When monoclinic Au2OsSc8 (C2/m, no. 12) (temperature: 300) is calculated with scattering in proportion to the density of states in r2SCAN with spin-orbit coupling, the Seebeck coefficient without doping at 300 K, with scattering in proportion to the density of states is 21 μV/K.